## unsupported (011) nanosheet comprising 10 cationic layers of orthorhombic Pca21-ZrO₂, without surface passivation, polar axis along [001]
PBEsol on r²SCAN+rVV10 geometries results
remark: not checked against measurements
E(parent bulk) − E(monoclinic P21/c bulk): 52.3 meV per cation